Calculated properties

Within BEEF-vdW, Pd_Pt× (site 4 of 4) in Pt₉Pd₂Sb (space group No. 123) (24-atom cell, chemical potentials of the pure elements) (remark: doubtful: it includes the strain energy of another functional's geometry) is found to have a formation energy of -0.23 eV.
Within SCAN+rVV10, a film with its surfaces parallel to the (110) planes of MgZrAg (~12 Å thick, indexed on the ordered crystal's axes) is found to have a density of states within about 0.2 eV of the Fermi level of 0.689 states/eV per atom.